1T-Nb<sub>2</sub>CS<sub>2</sub>, isolated sheet, 1 layer thick by PBE+D3(BJ) => density of states within about 0.2 eV of the Fermi energy 0.280 states/eV per atom
Sb4S3Te3 in Cm, sheet, 1 layer by PBE+D3(BJ) (remark: doubtful) => E<sub>vac</sub> − E<sub>VBM</sub> 5.75 eV
GeAlAsSe in P4/mmm, neutral germanium vacancy, calculated in a cell of 32 atoms by DFT (PBE) => mean radial shift ⟨Δr⟩ of the defect's first neighbours (negative if inward) 0.027 Å, largest displacement of a host atom 0.168 Å
WGeSi in P4/mmm, (110) slab, 9.2 Å thick layer by WC (remark: doubtful) => density of states within about 0.2 eV of the Fermi energy 0.514 states/eV per atom
CeAuSb<sub>2</sub> in P4/nmm, (100) slab, 6.6 Å thick layer by DFT (PBEsol) => work function Φ 3.98 eV
TiSnSSe<sub>3</sub> in Pm, isolated sheet, 2 layers thick by r2SCAN+D3(BJ) => cleavage energy E<sub>cl</sub> 0.33 J m⁻²
CoNiGeSi in Pmc21, (010) surface, 11.5 Å film by SevenNet-l3i5 (machine-learned potential) => γ<sub>surf</sub> 1.76 J m⁻²
lead scandium tantalum oxide (Pb<sub>2</sub>ScTaO<sub>6</sub>) in Amm2, neutral tantalum antisite on the lead site, calculated in a cell of 30 atoms by optB88-vdW (remark: doubtful) => net spin magnetization integrated over the cell 0.272 μ_B, highest spin moment of any atom 0.084 μ_B
CuPt-ordered Ga<sub>2</sub>PAs in R3m by PBE0@PBE => computed bandgap 2.48 eV [experimental value: GaP0.5As0.5 (alloy, F-43m): band gap 2.05 eV]
In<sub>3</sub>PAs<sub>2</sub> in I-4m2, neutral arsenic vacancy, -1.5% biaxial (001) strain, 30-atom supercell, elemental reference states by revPBE (remark: doubtful: it includes the strain energy of another functional's geometry) => energy of formation 1.38 eV
Fe2CoPt3Ni2 in Fmm2 by DFT (PBE) (remark: doubtful: it includes the strain energy of another functional's geometry) => ΔE<sub>mix</sub> vs. Pmm2 FePt<sub>2</sub>Ni and Pmm2 FeCo<sub>2</sub>Ni -1.345 meV per atom
Si<sub>3</sub>H, isolated sheet, bromine replacing the outermost hydrogen by DFT (PBEsol) => mean NN distance 2.290 Å, vertical distance between the top and bottom atoms 11.48 Å, substituent–host NN distance in the slab 2.229 Å